Crystal, Case, Method, Remark, Result
α-quartz O₂Si, "P–Mg defect pair (P(Si)–Mg(Si)), charge 0, spin 1/2, about C1 symmetry, nucleus: O with 2 Si at 1.60 to 1.62 Å, 2.57 Å from the atom with the most spin", HSE06 hybrid DFT, "HSE06, which gave the structure, may spread the hole too far", isotropic hyperfine parameter a for ¹⁷O -2.41 MHz; ¹⁷O dipolar hyperfine coupling T (A∥ = a_iso + 2T) -10.2 MHz; quadrupolar coupling constant χ of oxygen-17 -5.25 MHz; EFG asymmetry parameter η 0.44; spin density integrated over the atom's Voronoi cell 0.053 electrons; local s-channel spin population (PAW-sphere projection) 0.001 electrons
m-HfO₂, "O–Si defect pair (Oᵢ–Si(Hf)), charge +1, spin 1/2, about C1 symmetry, nucleus: O with 1 O at 1.32 Å, 1 Si at 1.83 Å and 1 Hf at 2.68 Å, part of the defect and with the most spin", HSE06 hybrid DFT, -, isotropic hyperfine parameter a for ¹⁷O -48.1 MHz; ¹⁷O dipolar hyperfine coupling T (A∥ = a_iso + 2T) -96.2 MHz; spin density integrated over the atom's Voronoi cell 0.524 electrons; local s-channel spin population (PAW-sphere projection) 0.009 electrons; p-projected spin magnetization within the atom's PAW sphere 0.459 electrons